First-principles data

We ran DFT-PBEsol on a (110) slab of Y4PtIn3 (about 10 Å thick (on the ordered crystal's own axes), with Lu for the outermost Y) and found that its theoretical band gap is 0.00 eV.
We ran MGGAC on Be4Sn4P6BiSb [#1] and found that its theoretical band gap is 0.88 eV.